Computed values

With PBEsol, we obtain for a (10-11)-oriented surface of hexagonal Fe6MnGe6 (space group P6/mmm) (7.5 Å film) a γ_surf of 1.7 J/m². With r2SCAN+rVV10, we obtain for a (0001)-oriented surface of hexagonal Zn2IrGe (space group P63/mmc) (4.1 Å film) (remark: doubtful: it includes the strain energy of another functional's geometry) a γ_surf of 1.5 J/m². Calculations on the (10-10) surface of In2Au2Sn (space group P-3m1) (11.9 Å film) with r²SCAN yield a γ_surf of 0.8 J/m². With HSE06, we obtain for a (10-10)-oriented surface of hexagonal RuY3Ba (space group P63/mmc) (20.2 Å film) (remark: doubtful: it includes the strain energy of another functional's geometry) a γ_surf of 0.5 J/m². Calculations on a (110)-oriented surface of monoclinic Bi2Si2O7 (space group C2/m) (5.6 Å film) with r²SCAN yield a γ_surf of 0.7 J/m². Calculations on a (010)-oriented surface of monoclinic Ga3Ag3Ca (space group P21/m) (8.7 Å film) with HSE12s (remark: doubtful: it includes the strain energy of another functional's geometry) yield a γ_surf of 0.7 J/m². Calculations on the (100) surface of Y2Pt2Bi (space group P4/mbm) (15.8 Å film) with HSE06 (remark: doubtful: it includes the strain energy of another functional's geometry) yield a γ_surf of 1.2 J/m². With MACE-MPA-0 (machine-learned potential), we obtain for a (110)-oriented surface of monoclinic RuTaTi4 (space group C2/m) (11.6 Å film) a γ_surf of 2.0 J/m². With r²SCAN, we obtain for a (11-20)-oriented surface of trigonal Pt2YSrP2 (space group P-3m1) (4.1 Å film) a γ_surf of 1.3 J/m². Calculations on a (100)-oriented surface of tetragonal CuPdPtHf (space group I-4m2) (5.9 Å film) with PBEsol yield a γ_surf of 2.3 J/m². With CHGNet 0.3.0 (machine-learned potential), we obtain for a (010)-oriented surface of orthorhombic NiCr4 (space group Fmmm) (5.8 Å film) a γ_surf of 2.2 J/m². With MACE-MPA-0 (machine-learned potential), we obtain for a (010)-oriented surface of monoclinic Sc3NO3 (space group P21/m) (7.8 Å film) a γ_surf of 1.7 J/m².